Relaxed structures from a DFT study of the reaction Cu(hfac)(cod)* → Cu(hfac)* + cod* on Al-terminated θ-CuAl2(001) precovered with 13.7 H per nm²

They can include metastable forms and reference structures, such as a clean host or a free molecule. Learned potentials proposed many of the starting structures, and made any amorphous part.

A slab (Al80Cu30H25), relaxed in rev-vdW-DF2 with the first 60 atoms held:
135
Lattice="13.5152 0 0 0 13.5152 0 0 0 27.5" pbc="T T F"
Al 2.275 0.068 6
Al 5.474 0.428 6
Al 13.447 2.275 6
Al 3.131 2.635 6
Al 7.681 2.771 6
Al 10.88 3.131 6
Al 5.338 4.978 6
Al 8.537 5.338 6
Al 13.087 5.474 6
Al 2.771 5.834 6
Al 10.744 7.681 6
Al 0.428 8.041 6
Al 4.978 8.177 6
Al 8.177 8.537 6
Al 2.635 10.384 6
Al 5.834 10.744 6
Al 10.384 10.88 6
Al 0.068 11.24 6
Al 8.041 13.087 6
Al 11.24 13.447 6
Cu 0 0 7.218
Cu 9.461 1.352 7.218
Cu 5.406 2.703 7.218
Cu 1.352 4.055 7.218
Cu 10.812 5.406 7.218
Cu 6.758 6.758 7.218
Cu 2.703 8.109 7.218
Cu 12.164 9.461 7.218
Cu 8.109 10.812 7.218
Cu 4.055 12.164 7.218
Al 3.987 0.924 8.435
Al 7.186 1.284 8.435
Al 11.736 1.419 8.435
Al 1.419 1.779 8.435
Al 9.393 3.627 8.435
Al 12.591 3.987 8.435
Al 3.627 4.122 8.435
Al 6.826 4.482 8.435
Al 1.284 6.33 8.435
Al 4.482 6.69 8.435
Al 9.033 6.826 8.435
Al 12.232 7.186 8.435
Al 6.69 9.033 8.435
Al 9.889 9.393 8.435
Al 0.924 9.529 8.435
Al 4.122 9.889 8.435
Al 12.096 11.736 8.435
Al 1.779 12.096 8.435
Al 6.33 12.232 8.435
Al 9.529 12.591 8.435
Cu 0 0 9.653
Cu 9.461 1.352 9.653
Cu 5.406 2.703 9.653
Cu 1.352 4.055 9.653
Cu 10.812 5.406 9.653
Cu 6.758 6.758 9.653
Cu 2.703 8.109 9.653
Cu 12.164 9.461 9.653
Cu 8.109 10.812 9.653
Cu 4.055 12.164 9.653
Al 2.3 0.17 10.747
Al 8.31 8.459 10.737
Al 5.764 10.684 10.726
Al 10.489 11.017 10.691
Al 7.914 13.132 10.72
Al 11.337 0.098 10.849
Al 7.636 2.814 10.773
Al 10.967 3.13 10.784
Al 5.302 4.99 10.838
Al 8.498 5.347 10.804
Al 0.084 11.217 10.846
Al 5.34 0.447 10.906
Al 13.469 2.266 10.864
Al 3.128 2.711 10.891
Al 13.083 5.429 10.906
Al 2.723 5.831 10.907
Al 10.893 7.616 10.882
Al 0.437 8.011 10.884
Al 4.907 8.101 10.855
Al 2.635 10.333 10.869
Cu 9.43 1.423 12.068
Cu 6.707 6.734 12.116
Cu 12.223 9.445 12.135
Cu 8.142 10.809 12.082
Cu 4.055 12.114 12.117
Cu 13.496 13.481 12.135
Cu 5.326 2.635 12.156
Cu 1.355 4.048 12.167
Cu 10.819 5.41 12.156
Cu 2.685 8.091 12.163
Al 9.189 3.704 12.829
Al 6.518 9.095 12.758
Al 9.946 9.292 12.838
Al 9.683 12.635 12.797
Al 1.78 12.031 12.87
Al 7.154 1.169 12.998
Al 6.358 12.237 12.993
Al 1.371 1.798 13.167
H 5.54 3.841 13.181
Al 8.973 6.704 13.191
H 10.184 0.852 13.344
Al 12.657 4.205 13.421
Al 4.539 6.986 13.424
Al 0.84 9.203 13.441
Al 12.339 11.574 13.43
Al 3.542 3.81 13.494
Al 1.631 6.198 13.488
Al 11.971 7.262 13.506
Al 3.838 9.976 13.481
H 8.891 10.612 13.498
Al 4.318 0.686 13.552
H 11.89 2.652 13.577
H 13.51 6.625 13.614
H 4.014 5.409 13.729
H 2.644 1.052 13.926
Al 12.45 1.132 14.034
H 8.005 3.835 14.03
Al 6.897 5.203 14.04
H 9.301 8.215 13.992
H 5.541 9.644 13.989
H 1.334 10.835 13.956
H 10.696 12.089 13.988
H 0.436 1.862 14.624
H 8.417 6.043 14.657
H 4.766 7.561 14.903
H 0.606 8.637 14.922
H 3.415 3.194 14.964
H 12.794 4.636 14.957
H 2.082 6.025 15.011
H 11.408 7.443 14.99
H 3.392 10.16 15.005
H 12.784 11.434 14.963
H 4.725 0.526 15.092
H 11.717 0.607 15.342
H 6.115 5.011 15.409
